When an O atom (bonded to 1 H at 0.98 Å, 1 Zn at 2.13 Å and 2 In at 2.20 to 2.32 Å; bonded to the added H; 7.3 Å into the amorphous In3GaZn2O8 from the interface) at an O vacancy with added 2 H (charge +4; 5.7 Å into the amorphous In3GaZn2O8 from the interface) in a stack of amorphous Al2O3 on an amorphous In3GaZn2O8 substrate is calculated with HSE06 (remark: one small model of the interface; includes a wider rearrangement of the stack; the passivant doesn't stay bonded at the defect; the defect has rebonded away from its first site), the IAO partial charge on O in the ground state is -0.84 e.